r2SCAN+rVV10 predicts that Pb2SF2 in I4/mmm has a theoretical density of 8.34 g/cc and an atomisation energy per atom of 3.95 eV atom⁻¹. r²SCAN gives cesium lanthanum iridium silicide (CsLa2Ir2Si8) in Cmmm an atomic volume of 21.6 Å^3/atom. r2SCANh predicts that Cu3Ge2Nb2O12 in Pn-3 (remark: the magnetic order is undecided) has a maximum local magnetic moment of 0.72 μB, a saturation magnetic polarisation J_s of 0.00 T and a FM stabilisation energy against the most favourable competing order of 0.0 meV per magnetic atom. r²SCAN gives Sr3MgGe5O14 in P321 a rigidity modulus of 46 GPa and a Young's modulus of elasticity of 119 GPa. r²SCAN predicts that the Cu-Al compound Cu4Al in I4/m has a compression modulus of 154 GPa. r2SCAN+rVV10 gives Na2TlSb in Fm-3m an atomic volume of 26.1 Å^3/atom. r²SCAN gives the Fe-Rh-Pd compound Fe2Rh3Pd in P4/mmm a ΔE_f of -0.08 eV atom⁻¹. r2SCAN+rVV10 gives the (0001) surface of InSeBr in R3m a surface energy γ of 0.11 J/m². r²SCAN gives MnGeTe2 in R-3m a compression modulus of 52 GPa. r²SCAN gives LiTi6Nb12C15S6 in P-31m a magnetic moment per atom of 0.00 μB/atom. a learned potential, on a structure that the potential relaxed and DFT didn't predicts that mercury titanium oxide (HgTiO3) in R3c has a mean atomic volume of the structure optimised with a machine-learned potential and not with DFT of 11.29 Å^3/atom, a formation energy from a machine-learning potential on its own relaxed structure without DFT relaxation of -2.109 eV atom⁻¹ and a MLP-predicted formation energy with respect to competing phases for a structure relaxed by the MLP only, without DFT of 32 meV per atom. G0W0 from r2SCAN (with r2SCAN's spin-orbit coupling added) predicts that Bi2Se2S in Pnma has a calculated E_g,dir − E_g (G0W0+SOC) of 0.08 eV. r²SCAN predicts that thallium barium iodide (TlBaI3) in Pnma has a rigidity modulus of 7 GPa and a Young's modulus of elasticity of 17 GPa. r²SCAN gives half-Heusler HfRuSb a signed spin polarisation of the current (majority +, minority −) of 0.00 %, a minimum plasma frequency over all directions of 4.18 eV, a largest principal value of the plasma frequency tensor of 4.18 eV, a ρλ of 10.5 10⁻¹⁶ Ω m², a resistivity × electron MFP, best axis of 10.5 10⁻¹⁶ Ω m² and a ρ × λ (worst-case axis) of 10.5 10⁻¹⁶ Ω m². r²SCAN predicts that strontium ruthenium oxide (Sr4Ru3O12) in R-3 has a magnetic moment per atom of 0.11 μB/atom. r²SCAN gives SiO2 in C2/c a compression modulus of 143 GPa. When SiO2 (amorphous, fused quartz) is measured, the bulk modulus is 36.5 GPa (approximate).